Relaxed structures from a DFT study of SiH2CH3 adsorbed on Si-terminated PtSi(011) (axes b < a < c) precovered with 15.8 Si per nm²

They can include metastable forms and reference structures, such as a clean host or a free molecule. Learned potentials proposed many of the starting structures, and made any amorphous part.

A slab (CH5Pt48Si74), relaxed in rev-vdW-DF2 with the first 48 atoms held:
128
Lattice="13.2958 0 0 -5.9615 11.8844 0 0 0 27.5" pbc="T T F"
Si 6.135 1.099 6
Si 12.101 1.52 6
Si 1.321 4.07 6
Si 7.286 4.491 6
Si -3.494 7.041 6
Si 2.472 7.462 6
Si 4.988 10.012 6
Si -2.342 10.433 6
Pt 3.877 0.831 6.859
Pt 8.06 2.352 6.859
Pt -0.938 3.802 6.859
Pt 3.245 5.323 6.859
Pt 7.544 6.773 6.859
Pt -1.569 8.294 6.859
Pt 2.729 9.744 6.859
Pt 6.912 11.265 6.859
Pt 10.164 0.376 7.21
Pt 1.167 1.826 7.21
Pt 5.35 3.347 7.21
Pt 9.648 4.797 7.21
Pt 0.535 6.318 7.21
Pt 4.834 7.768 7.21
Pt -4.279 9.289 7.21
Pt 0.019 10.739 7.21
Si 7.906 0.108 8.069
Si 10.422 2.658 8.069
Si 3.091 3.079 8.069
Si 5.607 5.629 8.069
Si -1.723 6.051 8.069
Si 0.793 8.601 8.069
Si 6.758 9.022 8.069
Si -4.021 11.572 8.069
Si 4.608 0.151 9.099
Si 7.124 2.701 9.099
Si -0.206 3.122 9.099
Si 2.31 5.672 9.099
Si 8.275 6.093 9.099
Si -2.505 8.643 9.099
Si 3.461 9.065 9.099
Si 5.977 11.615 9.099
Pt 0.567 0.984 9.958
Pt 4.866 2.433 9.958
Pt 9.049 3.955 9.958
Pt 0.051 5.405 9.958
Pt 4.234 6.926 9.958
Pt 8.533 8.376 9.958
Pt -0.58 9.897 9.958
Pt 3.719 11.347 9.958
Pt 6.955 0.449 10.28
Pt 11.147 1.954 10.299
Pt 2.112 3.393 10.28
Pt 6.351 4.933 10.297
Pt -2.69 6.364 10.29
Pt 1.522 7.9 10.301
Pt 5.813 9.366 10.346
Pt -3.305 10.864 10.297
Si 2.907 1.282 11.113
Si 8.885 1.696 11.129
Si -1.913 4.245 11.125
Si 4.074 4.644 11.059
Si 6.564 7.222 11.138
Si -0.746 7.637 11.109
Si 1.758 10.203 11.124
Si 7.742 10.617 11.181
Si -0.378 1.282 12.201
Si 0.744 4.664 12.207
Si 9.268 7.583 12.182
Si -1.553 10.236 12.186
Si 4.379 10.531 12.205
Si 5.605 1.827 12.294
Si 8.045 4.242 12.272
Si 3.325 7.218 12.27
Pt 10.615 0.894 12.999
Pt 0.961 6.897 13.044
Pt -3.873 9.851 13.044
Pt 0.411 11.515 13.038
Pt 1.556 2.568 13.065
Pt 10.077 5.488 13.116
Pt 5.303 8.528 13.217
Pt 3.577 0.471 13.274
Pt -1.173 3.415 13.307
Pt 3.158 4.931 13.26
Pt 7.316 6.366 13.319
Pt -1.709 8.004 13.307
Pt 2.47 9.328 13.312
Pt 8.018 2.014 13.37
Pt 6.81 10.991 13.452
Pt 5.955 3.834 13.852
Si 7.614 8.659 14.126
Si 0.167 9.316 14.128
Si 3.804 2.752 14.208
Si 9.896 3.248 14.238
Si -0.969 5.77 14.174
Si 4.983 6.228 14.187
Si 2.702 11.634 14.201
Si 1.308 0.449 14.356
Si -0.402 11.86 15.345
Si 11.153 0.136 15.38
Si 1.109 6.461 15.544
Si -3.475 9.445 15.542
Si 0.977 2.688 15.585
Si 5.823 9.655 15.556
Si 11.931 2.367 15.674
Si 10.136 5.49 15.688
Si 2.095 8.668 15.731
Si 2.645 4.733 15.802
Si 8.02 6.531 15.79
Si -2.735 11.634 15.764
Si 6.019 2.415 15.919
Si -1.532 8.24 15.906
Si 8.319 1.881 16.015
Si 6.347 4.92 16.14
Si 4.431 6.256 16.482
Si 3.093 11.57 16.524
Si 3.67 2.688 16.628
Si 7.84 8.748 16.642
Si 0.163 9.821 16.567
Si -1.024 6.075 16.725
Si 10.042 3.368 16.754
Si 4.157 8.589 16.899
Si 1.963 1.15 17.213
H 5.17 11.558 18.907
Si 4.183 9.277 19.163
H 6.44 10.345 19.199
H 2.79 9.694 19.517
C 5.424 10.657 19.483
H 4.538 8.078 19.991
H 5.432 10.917 20.552

A slab (CH5Pt48Si74), relaxed in rev-vdW-DF2 with the first 48 atoms held:
128
Lattice="13.2958 0 0 -5.9615 11.8844 0 0 0 27.5" pbc="T T F"
Si 6.135 1.099 6
Si 12.101 1.52 6
Si 1.321 4.07 6
Si 7.286 4.491 6
Si -3.494 7.041 6
Si 2.472 7.462 6
Si 4.988 10.012 6
Si -2.342 10.433 6
Pt 3.877 0.831 6.859
Pt 8.06 2.352 6.859
Pt -0.938 3.802 6.859
Pt 3.245 5.323 6.859
Pt 7.544 6.773 6.859
Pt -1.569 8.294 6.859
Pt 2.729 9.744 6.859
Pt 6.912 11.265 6.859
Pt 10.164 0.376 7.21
Pt 1.167 1.826 7.21
Pt 5.35 3.347 7.21
Pt 9.648 4.797 7.21
Pt 0.535 6.318 7.21
Pt 4.834 7.768 7.21
Pt -4.279 9.289 7.21
Pt 0.019 10.739 7.21
Si 7.906 0.108 8.069
Si 10.422 2.658 8.069
Si 3.091 3.079 8.069
Si 5.607 5.629 8.069
Si -1.723 6.051 8.069
Si 0.793 8.601 8.069
Si 6.758 9.022 8.069
Si -4.021 11.572 8.069
Si 4.608 0.151 9.099
Si 7.124 2.701 9.099
Si -0.206 3.122 9.099
Si 2.31 5.672 9.099
Si 8.275 6.093 9.099
Si -2.505 8.643 9.099
Si 3.461 9.065 9.099
Si 5.977 11.615 9.099
Pt 0.567 0.984 9.958
Pt 4.866 2.433 9.958
Pt 9.049 3.955 9.958
Pt 0.051 5.405 9.958
Pt 4.234 6.926 9.958
Pt 8.533 8.376 9.958
Pt -0.58 9.897 9.958
Pt 3.719 11.347 9.958
Pt 6.963 0.461 10.318
Pt 11.154 1.959 10.278
Pt 2.136 3.426 10.326
Pt 6.336 4.93 10.257
Pt 1.511 7.907 10.282
Pt -3.294 10.873 10.259
Pt -2.665 6.386 10.36
Pt 5.815 9.367 10.36
Si 2.895 1.29 11.069
Si -1.9 4.247 11.126
Si 6.587 7.213 11.091
Si 1.754 10.204 11.102
Si 8.892 1.71 11.195
Si 4.075 4.672 11.194
Si -0.755 7.661 11.22
Si 7.746 10.611 11.218
Si 5.565 1.657 12.196
Si 0.747 4.587 12.197
Si 3.276 7.197 12.208
Si 9.291 7.551 12.221
Si -1.488 10.197 12.219
Si 4.395 10.531 12.205
Si -0.332 1.213 12.269
Si 8.159 4.251 12.267
Pt 10.591 0.911 12.934
Pt 5.736 3.913 12.94
Pt 0.909 6.85 12.929
Pt -3.864 9.846 12.936
Pt 0.483 11.506 13.103
Pt 3.598 0.41 13.186
Pt 1.609 2.57 13.174
Pt 5.224 8.451 13.17
Pt 2.456 9.311 13.241
Pt -1.16 3.368 13.29
Pt 10.108 5.56 13.317
Pt 7.27 6.323 13.256
Pt 7.951 2.115 13.493
Pt 3.092 5.067 13.494
Pt -1.626 8.118 13.566
Pt 6.761 10.874 13.583
Si 3.871 2.727 14.048
Si 7.62 8.594 14.068
Si -0.893 5.734 14.175
Si 2.734 11.674 14.173
Si 1.395 0.24 14.274
Si 9.944 3.244 14.306
Si 5.042 6.23 14.275
Si 0.282 9.384 14.366
Si 11.275 0.246 15.343
Si 1.566 6.173 15.37
Si -2.944 9.37 15.443
Si 6.6 3.112 15.508
Si -1.106 2.393 15.637
Si 7.079 5.433 15.612
Si -2.244 11.606 15.637
Si 1.244 2.134 15.694
Si 2.309 8.441 15.651
Si 4.674 8.447 15.67
Si 0.151 11.688 15.658
Si 10.377 5.474 15.836
Si 3.398 4.908 16.13
Si 6.334 10.107 16.089
Si 8.46 1.866 16.168
Si -1.141 8.053 16.194
Si 4.349 2.73 16.314
Si 8.292 8.719 16.322
Si 3.208 11.502 16.474
Si -0.556 5.767 16.632
Si 5.158 6.38 16.743
Si 10.312 3.296 16.792
Si 0.6 9.591 16.813
Si 8.62 6.516 17.023
Si 2.833 1.188 17.313
H 7.862 3.478 18.928
H 6.406 4.487 19.134
Si 8.474 5.871 19.287
C 7.432 4.318 19.493
H 9.869 5.655 19.783
H 7.875 7.015 20.042
H 7.385 4.033 20.555

A slab (CH5Pt48Si74), relaxed in rev-vdW-DF2 with the first 48 atoms held:
128
Lattice="13.2958 0 0 -5.9615 11.8844 0 0 0 27.5" pbc="T T F"
Si 6.135 1.099 6
Si 12.101 1.52 6
Si 1.321 4.07 6
Si 7.286 4.491 6
Si -3.494 7.041 6
Si 2.472 7.462 6
Si 4.988 10.012 6
Si -2.342 10.433 6
Pt 3.877 0.831 6.859
Pt 8.06 2.352 6.859
Pt -0.938 3.802 6.859
Pt 3.245 5.323 6.859
Pt 7.544 6.773 6.859
Pt -1.569 8.294 6.859
Pt 2.729 9.744 6.859
Pt 6.912 11.265 6.859
Pt 10.164 0.376 7.21
Pt 1.167 1.826 7.21
Pt 5.35 3.347 7.21
Pt 9.648 4.797 7.21
Pt 0.535 6.318 7.21
Pt 4.834 7.768 7.21
Pt -4.279 9.289 7.21
Pt 0.019 10.739 7.21
Si 7.906 0.108 8.069
Si 10.422 2.658 8.069
Si 3.091 3.079 8.069
Si 5.607 5.629 8.069
Si -1.723 6.051 8.069
Si 0.793 8.601 8.069
Si 6.758 9.022 8.069
Si -4.021 11.572 8.069
Si 4.608 0.151 9.099
Si 7.124 2.701 9.099
Si -0.206 3.122 9.099
Si 2.31 5.672 9.099
Si 8.275 6.093 9.099
Si -2.505 8.643 9.099
Si 3.461 9.065 9.099
Si 5.977 11.615 9.099
Pt 0.567 0.984 9.958
Pt 4.866 2.433 9.958
Pt 9.049 3.955 9.958
Pt 0.051 5.405 9.958
Pt 4.234 6.926 9.958
Pt 8.533 8.376 9.958
Pt -0.58 9.897 9.958
Pt 3.719 11.347 9.958
Pt 6.956 0.449 10.28
Pt 11.147 1.954 10.3
Pt 2.112 3.393 10.28
Pt 6.351 4.932 10.297
Pt -2.691 6.363 10.29
Pt 1.522 7.901 10.302
Pt 5.813 9.366 10.344
Pt -3.305 10.864 10.297
Si 2.906 1.282 11.114
Si 8.885 1.695 11.13
Si -1.913 4.245 11.125
Si 4.074 4.644 11.058
Si 6.564 7.222 11.139
Si -0.746 7.636 11.107
Si 1.758 10.203 11.124
Si 7.742 10.617 11.18
Si -0.379 1.282 12.201
Si 0.744 4.664 12.207
Si 9.268 7.583 12.182
Si -1.553 10.237 12.186
Si 4.378 10.533 12.206
Si 5.605 1.826 12.293
Si 8.044 4.241 12.273
Si 3.324 7.22 12.268
Pt 10.616 0.894 13.003
Pt 0.962 6.898 13.045
Pt -3.873 9.85 13.045
Pt 0.412 11.514 13.037
Pt 1.556 2.568 13.066
Pt 10.076 5.488 13.116
Pt 5.303 8.525 13.208
Pt 3.578 0.47 13.274
Pt -1.173 3.417 13.308
Pt 3.156 4.931 13.258
Pt 7.317 6.367 13.321
Pt -1.71 8.003 13.305
Pt 2.47 9.33 13.314
Pt 8.019 2.012 13.371
Pt 6.809 10.989 13.448
Pt 5.957 3.833 13.849
Si 7.614 8.66 14.128
Si 0.165 9.317 14.125
Si 3.805 2.753 14.206
Si 9.895 3.248 14.237
Si -0.97 5.771 14.173
Si 4.982 6.228 14.183
Si 2.703 11.634 14.213
Si 1.307 0.448 14.355
Si -0.406 11.862 15.343
Si 11.15 0.141 15.39
Si 1.106 6.46 15.545
Si -3.479 9.447 15.544
Si 0.979 2.685 15.586
Si 5.83 9.664 15.552
Si 11.933 2.371 15.675
Si 10.134 5.493 15.687
Si 2.088 8.667 15.728
Si 2.642 4.733 15.798
Si 8.02 6.539 15.794
Si -2.739 11.635 15.766
Si 6.021 2.414 15.916
Si -1.535 8.242 15.903
Si 8.319 1.88 16.018
Si 6.349 4.922 16.134
Si 4.43 6.255 16.477
Si 3.096 11.574 16.541
Si 3.674 2.692 16.626
Si 7.836 8.755 16.65
Si 0.16 9.823 16.565
Si -1.027 6.079 16.725
Si 10.041 3.37 16.752
Si 4.159 8.591 16.876
Si 1.971 1.156 17.219
Si 4.272 9.237 19.142
H 5.113 10.471 19.235
H 2.887 9.561 19.609
H 6.048 7.621 19.811
H 4.431 6.933 20.096
C 5.033 7.851 20.167
H 5.098 8.141 21.226

A slab (CH5Pt48Si74), relaxed in rev-vdW-DF2 with the first 48 atoms held:
128
Lattice="13.2958 0 0 -5.9615 11.8844 0 0 0 27.5" pbc="T T F"
Si 6.135 1.099 6
Si 12.101 1.52 6
Si 1.321 4.07 6
Si 7.286 4.491 6
Si -3.494 7.041 6
Si 2.472 7.462 6
Si 4.988 10.012 6
Si -2.342 10.433 6
Pt 3.877 0.831 6.859
Pt 8.06 2.352 6.859
Pt -0.938 3.802 6.859
Pt 3.245 5.323 6.859
Pt 7.544 6.773 6.859
Pt -1.569 8.294 6.859
Pt 2.729 9.744 6.859
Pt 6.912 11.265 6.859
Pt 10.164 0.376 7.21
Pt 1.167 1.826 7.21
Pt 5.35 3.347 7.21
Pt 9.648 4.797 7.21
Pt 0.535 6.318 7.21
Pt 4.834 7.768 7.21
Pt -4.279 9.289 7.21
Pt 0.019 10.739 7.21
Si 7.906 0.108 8.069
Si 10.422 2.658 8.069
Si 3.091 3.079 8.069
Si 5.607 5.629 8.069
Si -1.723 6.051 8.069
Si 0.793 8.601 8.069
Si 6.758 9.022 8.069
Si -4.021 11.572 8.069
Si 4.608 0.151 9.099
Si 7.124 2.701 9.099
Si -0.206 3.122 9.099
Si 2.31 5.672 9.099
Si 8.275 6.093 9.099
Si -2.505 8.643 9.099
Si 3.461 9.065 9.099
Si 5.977 11.615 9.099
Pt 0.567 0.984 9.958
Pt 4.866 2.433 9.958
Pt 9.049 3.955 9.958
Pt 0.051 5.405 9.958
Pt 4.234 6.926 9.958
Pt 8.533 8.376 9.958
Pt -0.58 9.897 9.958
Pt 3.719 11.347 9.958
Pt 6.963 0.461 10.32
Pt 11.153 1.959 10.279
Pt 2.136 3.426 10.326
Pt 6.337 4.93 10.255
Pt 1.512 7.907 10.282
Pt -3.294 10.872 10.259
Pt -2.665 6.386 10.36
Pt 5.814 9.366 10.36
Si 2.895 1.289 11.068
Si -1.9 4.247 11.126
Si 6.587 7.213 11.092
Si 1.754 10.204 11.102
Si 8.891 1.71 11.198
Si 4.075 4.672 11.193
Si -0.755 7.661 11.221
Si 7.746 10.611 11.217
Si 5.566 1.657 12.197
Si 0.749 4.585 12.196
Si 3.276 7.197 12.208
Si 9.289 7.55 12.221
Si -1.488 10.196 12.219
Si 4.394 10.531 12.206
Si -0.333 1.212 12.268
Si 8.157 4.25 12.268
Pt 10.589 0.911 12.935
Pt 5.733 3.915 12.935
Pt 0.909 6.849 12.927
Pt -3.864 9.845 12.934
Pt 0.482 11.506 13.104
Pt 3.599 0.409 13.186
Pt 1.611 2.568 13.173
Pt 5.223 8.451 13.171
Pt 2.456 9.312 13.243
Pt -1.159 3.366 13.288
Pt 10.108 5.557 13.311
Pt 7.269 6.323 13.257
Pt 7.948 2.117 13.499
Pt 3.092 5.067 13.494
Pt -1.624 8.117 13.568
Pt 6.76 10.874 13.581
Si 3.872 2.727 14.046
Si 7.62 8.595 14.067
Si -0.892 5.731 14.171
Si 2.733 11.676 14.175
Si 1.395 0.239 14.273
Si 9.944 3.242 14.308
Si 5.042 6.229 14.278
Si 0.282 9.385 14.368
Si 11.273 0.243 15.343
Si 1.569 6.175 15.366
Si -2.942 9.368 15.441
Si 6.603 3.105 15.519
Si -1.107 2.39 15.636
Si 7.075 5.427 15.613
Si -2.246 11.604 15.636
Si 1.244 2.134 15.691
Si 2.312 8.442 15.652
Si 4.676 8.442 15.674
Si 0.15 11.688 15.659
Si 10.38 5.474 15.829
Si 3.398 4.91 16.131
Si 6.335 10.105 16.085
Si 8.465 1.869 16.186
Si -1.14 8.051 16.196
Si 4.348 2.732 16.312
Si 8.294 8.719 16.321
Si 3.205 11.501 16.476
Si -0.552 5.763 16.626
Si 5.16 6.376 16.75
Si 10.317 3.297 16.795
Si 0.601 9.591 16.815
Si 8.62 6.514 17.01
Si 2.833 1.189 17.309
H 8.062 4.486 19.35
Si 8.566 5.893 19.28
H -2.296 5.41 19.507
C -3.015 6.054 20.034
H 7.585 6.783 19.975
H -2.657 7.091 19.968
H 10.267 5.76 21.095

A slab (CH5Pt48Si74), relaxed in rev-vdW-DF2 with the first 48 atoms held:
128
Lattice="13.2958 0 0 -5.9615 11.8844 0 0 0 27.5" pbc="T T F"
Si 6.135 1.099 6
Si 12.101 1.52 6
Si 1.321 4.07 6
Si 7.286 4.491 6
Si -3.494 7.041 6
Si 2.472 7.462 6
Si 4.988 10.012 6
Si -2.342 10.433 6
Pt 3.877 0.831 6.859
Pt 8.06 2.352 6.859
Pt -0.938 3.802 6.859
Pt 3.245 5.323 6.859
Pt 7.544 6.773 6.859
Pt -1.569 8.294 6.859
Pt 2.729 9.744 6.859
Pt 6.912 11.265 6.859
Pt 10.164 0.376 7.21
Pt 1.167 1.826 7.21
Pt 5.35 3.347 7.21
Pt 9.648 4.797 7.21
Pt 0.535 6.318 7.21
Pt 4.834 7.768 7.21
Pt -4.279 9.289 7.21
Pt 0.019 10.739 7.21
Si 7.906 0.108 8.069
Si 10.422 2.658 8.069
Si 3.091 3.079 8.069
Si 5.607 5.629 8.069
Si -1.723 6.051 8.069
Si 0.793 8.601 8.069
Si 6.758 9.022 8.069
Si -4.021 11.572 8.069
Si 4.608 0.151 9.099
Si 7.124 2.701 9.099
Si -0.206 3.122 9.099
Si 2.31 5.672 9.099
Si 8.275 6.093 9.099
Si -2.505 8.643 9.099
Si 3.461 9.065 9.099
Si 5.977 11.615 9.099
Pt 0.567 0.984 9.958
Pt 4.866 2.433 9.958
Pt 9.049 3.955 9.958
Pt 0.051 5.405 9.958
Pt 4.234 6.926 9.958
Pt 8.533 8.376 9.958
Pt -0.58 9.897 9.958
Pt 3.719 11.347 9.958
Pt 6.953 0.448 10.28
Pt 11.155 1.96 10.28
Pt 2.112 3.391 10.291
Pt 6.351 4.927 10.297
Pt -2.689 6.37 10.294
Pt 1.509 7.904 10.316
Pt -3.314 10.864 10.297
Pt 5.827 9.363 10.37
Si 2.902 1.279 11.116
Si 8.892 1.701 11.119
Si -1.911 4.25 11.125
Si 4.08 4.643 11.054
Si -0.755 7.645 11.133
Si 1.769 10.205 11.12
Si 6.583 7.209 11.156
Si 7.73 10.633 11.246
Si -0.379 1.264 12.21
Si 0.755 4.67 12.201
Si 3.293 7.178 12.209
Si 9.273 7.608 12.193
Si -1.553 10.252 12.188
Si 4.431 10.538 12.206
Si 5.604 1.804 12.267
Si 8.06 4.288 12.268
Pt 10.625 0.926 12.955
Pt -3.886 9.866 13.022
Pt 0.429 11.521 13.024
Pt 1.546 2.56 13.11
Pt 10.083 5.528 13.133
Pt 0.989 6.904 13.068
Pt 5.224 8.418 13.161
Pt 3.585 0.489 13.295
Pt -1.164 3.443 13.311
Pt 3.173 4.932 13.262
Pt -1.671 8.049 13.346
Pt 2.493 9.352 13.289
Pt 8.054 2.032 13.364
Pt 7.34 6.431 13.378
Pt 6.735 10.966 13.629
Pt 5.972 3.804 13.729
Si 9.913 3.287 14.249
Si -0.945 5.79 14.18
Si 4.996 6.126 14.228
Si 7.584 8.735 14.23
Si 0.217 9.347 14.189
Si 2.723 11.668 14.174
Si 1.319 0.422 14.338
Si 3.81 2.762 14.253
Si 5.697 0.026 15.343
Si 11.189 0.273 15.379
Si 0.963 2.937 15.529
Si 4.409 8.439 15.548
Si -3.395 9.426 15.495
Si 1.14 6.522 15.572
Si 11.953 2.477 15.72
Si 10.185 5.555 15.692
Si -2.581 11.581 15.704
Si 6.111 2.472 15.836
Si 2.733 4.843 15.788
Si 8.084 6.61 15.804
Si 2.074 8.726 15.823
Si -1.435 8.287 15.949
Si 8.393 1.937 16.018
Si 6.404 5.004 16.044
Si 6.123 10.022 16.013
Si 3.142 11.603 16.511
Si 3.85 2.876 16.693
Si -0.963 6.099 16.748
Si 4.511 6.325 16.657
Si 0.209 9.935 16.666
Si 2.116 1.289 16.835
Si 10.069 3.458 16.802
Si 8.029 8.766 16.783
H 7.197 11.762 18.533
Si 1.168 0.538 18.851
H -3.431 10.353 19.095
H 0.893 1.749 19.685
C -3.61 11.244 19.715
H -2.642 11.732 19.901
H -4.024 10.916 20.68
